| compound | case | theory | remark | result |
|---|---|---|---|---|
| dissociation of adsorbed CH3C(CH)(CH3)NH2 into adsorbed CH3C(C)(CH3)NH2 and H on Mo(110) | - | harmonic transition-state theory on optB88-vdW//rev-vdW-DF2 | the same calculation in rev-vdW-DF2 missed its lab check on barriers | log10 kf(200 °C) in s⁻¹ 9.2; log10 kf(300 °C) in s⁻¹ 9.9; log10 kf(400 °C) in s⁻¹ 10.4; log₁₀(k_−1/s⁻¹), reverse step, per site with θ = 1 for each reacting adsorbate, T = 300 °C 4.7 |
| CO2(ads) → CO(ads) + O(ads) on Ru(0001) at an O precoverage of 5.9 nm⁻² | slab area 1.02 × 10⁻¹⁴ cm² per cell | harmonic transition-state theory on rev-vdW-DF2 | this method missed its lab check on clean surfaces' barriers; the barrier may be too high, as the path starts above the reactants' lowest state | log10 kf(200 °C) in s⁻¹ 3.5; log10 kf(300 °C) in s⁻¹ 4.9; log10 kf(400 °C) in s⁻¹ 5.8; log₁₀(k_−1/s⁻¹), reverse step, per site with θ = 1 for each reacting adsorbate, T = 300 °C -1.0; log₁₀ of the reaction probability per gas-surface collision at 300 °C, without blocking by the layer -7.1 |